Computed values

DFT (r2SCAN) predicts that RbAu(SO4)2 in P-1 (at 300 K) has a median group velocity vg of the heat carriers in the most thermally resistive direction of 0.97 km s⁻¹.

r2SCAN+rVV10 predicts that Mn3VSe4 in Cmm2 has a Mn 3d electron count per atom (filled states) of 5.4, a mean energy of the filled manganese 3d states measured from the valence band edge of -3.14 eV, a V 3d electron count per atom (filled states) of 3.9, a mean energy of the filled vanadium 3d states measured from the valence band edge of -1.87 eV, a Se 4p electron count per atom (filled states) of 4.8 and a mean energy of the filled selenium 4p states measured from the valence band edge of -3.48 eV.